First-principles data

## SrCo(SeO4)2 (R-3)
r²SCAN+U results
Sr-projected ⟨ωph⟩: 87 1/cm
Co-projected ⟨ωph⟩: 199 1/cm
Se-projected ⟨ωph⟩: 338 1/cm
O-projected ⟨ωph⟩: 447 1/cm

## LaIrGe (I41md)
r²SCAN results
energy of the highest-frequency phonon mode: 31 meV